Calculated properties

compound & space group & theory & computed DD-RSH-CAM minimum direct gap minus fundamental gap [eV] \\
\hline
BiCuO2 & P21/m & DD-RSH-CAM with spin-orbit coupling & 0.32 \\
Ba$_{3}$Zn$_{7}$O$_{10}$ & Cmc2$_{1}$ & DD-RSH-CAM with spin-orbit coupling & 0.00 \\
Cu$_{2}$B$_{2}$SeS$_{3}$ & C2 & DD-RSH-CAM with spin-orbit coupling & 0.00 \\
BaSO$_{3}$ & R3m & DD-RSH-CAM with spin-orbit coupling & 0.20 \\
Ag$_{2}$AlBSe$_{4}$ & I$\bar{4}$ & DD-RSH-CAM with spin-orbit coupling & 0.00 \\
MoSi$_{2}$N$_{4}$ & R3m & DD-RSH-CAM with spin-orbit coupling & 0.17 \\
BeGaAsTe & P3m1 & DD-RSH-CAM with spin-orbit coupling & 0.00 \\
TlLaS2 & R-3m & DD-RSH-CAM with spin-orbit coupling & 0.49 \\